First-principles data

At the DFT-PBEsol level, a MnSn4Te5(110) slab (space group I4, tetragonal) (thickness t = 20.7 Å) (remark: not the ground state) shows a max. atomic spin moment m_s of 4.322 Bohr magnetons. At the hybrid DFT (HSE06) level, KRhSe2 (space group R3m, rhombohedral) shows a calculated largest gap near E_F of 1.801 eV and a calculated highest occupied to lowest unoccupied eigenvalue gap of 1.801 eV. According to TM, SnNi3S2Se2 (space group C2, monoclinic) has a mean density of states in a window of roughly ±0.4 eV centred on E_F of 0.787 states/eV per atom. According to DFT-PBEsol, a SrCoSi(100) slab (space group P4/nmm, tetragonal) (thickness t = 5.8 Å) has a γ_surf of 1.19 J/m^2. At the DFT (r2SCAN) level, the (10-11) surface of geikielite (MgTiO3) (space group R-3) (16.7 Å film) shows a conduction band minimum below the vacuum level of 2.68 eV. According to DFT-PBEsol, Pd substituting for Si in Cr3Si (space group Pm-3n) (1 in 8) has a substitution energy of 2.40 eV. At the MS-B86bl level, an Au2Cu8Ge(100) slab (space group C2/m, monoclinic) (thickness t = 12.6 Å) shows a mean density of states in a window of roughly ±0.2 eV centred on E_F of 0.350 states/eV per atom. According to hybrid DFT (HSE06), a (0001) film of Ti2VMo2 (about 14 Å thick (on the ordered crystal's own axes), with Hf for the outermost Ti) has a mean density of states in a window of roughly ±0.2 eV centred on E_F of 0.775 states/eV per atom. At the DFT-PBEsol level, the (100) surface of YFeIrSi2 (space group I-4m2) (4.0 Å film) shows a mean density of states in a window of roughly ±0.2 eV centred on E_F of 0.887 states/eV per atom, a spin polarization P close to the Fermi level of -16.90 % and a max. atomic spin moment m_s of 2.210 Bohr magnetons. According to r2SCAN+D3(BJ), As4SO3 (space group P1, triclinic) has an E_f of -0.53 eV/atom. At the r2SCAN+SOC level, the (110) surface of HfTiMnRh (space group P4mm) (4.4 Å film) (remark: doubtful) shows a net spin moment of 0.45 μB per atom. At the r2SCAN+SOC level, Li substituting for Pd in YPdZnGe2 (space group I-4m2, tetragonal) (sublattice concentration 1/5) shows a mean density of states in a window of roughly ±0.4 eV centred on E_F of 0.214 states/eV per atom. At the PET-OMat-S (machine-learned potential) level, Sc4CSeS2 (space group I4/mmm, tetragonal) shows a V/N of 17.4 A^3/atom. At the HISS level, an ordered Ba0.2Sr0.8O(010) slab (space group C2/m, monoclinic) (thickness t = 7.3 Å) shows a conduction band minimum below the vacuum level of 0.88 eV. At the PET-OMAD-S (machine-learned potential) level, Pd4AuSn (space group C2/m, monoclinic) shows an E_f of -0.36 eV/atom. According to DFT (r2SCAN), Li substituting for Pd (5-fold site) in Ca2RhPd3Ge4 (space group P-4m2, tetragonal) (8.33% Li substitution) has an a-axis length of 4.143 Å, a lattice parameter c of 10.70 Å, a mean distance between the dopant and its 5 nearest neighbours of 2.516 Å and a volume change per atom of -0.048 %. At the DFT (LDA) level, BaSrCuO3 (space group C2/c, monoclinic) (remark: doubtful: it includes the strain energy of another functional's geometry) shows a ΔE_mix vs. Immm Ba2CuO3 and Immm Sr2CuO3 of 28.37 meV per atom. At the DFT-PBEsol level, CrPt2Al (space group P4/mmm, tetragonal) shows a mean density of states in a window of roughly ±0.4 eV centred on E_F of 0.596 states/eV per atom, a spin polarization P close to the Fermi level of 41.94 %, an arithmetic mean of the Voigt and Reuss shear moduli of 95.97 GPa, a Young's modulus (Voigt–Reuss–Hill average) of 249.5 GPa, a c11 of 297.2 GPa and a c12 of 146.4 GPa. Measurements on ZrW2O8 (cubic, P213) find a density of 5210 kg/m³. At the rev-vdW-DF2 level, ZrW2O8 (space group C2/m, monoclinic) shows an a-axis length of 10.31 Å, a b lattice parameter of 5.950 Å, a lattice parameter c of 5.856 Å, a mass per unit volume of 5.425 g/cm3, an average nearest-neighbor distance of 1.813 Å and an average distance between Zr and its 6 nearest neighbours of 2.084 Å. According to DFT-PBEsol, the (110) surface of LaSc5Al4 (space group P4/mmm) (9.5 Å film) has a mean density of states in a window of roughly ±0.2 eV centred on E_F of 0.889 states/eV per atom. At the r2SCAN+D3(BJ) level, Hf2SnS5Se (space group Cm, monoclinic) shows a ΔE_mix vs. Cm Hf3S5Se and Cm Sn3S5Se of 21.10 meV per atom. According to optB88-vdW, a ZrVSe4(001) slab (space group P21, monoclinic) (thickness t = 13.1 Å) has a net spin moment of 0.17 μB per atom. According to SCAN+rVV10, an ordered Ga0.5Al0.5As(11-20) slab (space group P-3m1, trigonal) (thickness t = 7.5 Å) (remark: doubtful: it includes the strain energy of another functional's geometry) has a γ_surf of 0.47 J/m^2. According to HSE12s, the (110) surface of PtPd5Ag4 (space group P4/mmm) (5.9 Å film) (remark: doubtful: it includes the strain energy of another functional's geometry) has a γ_surf of 1.18 J/m^2.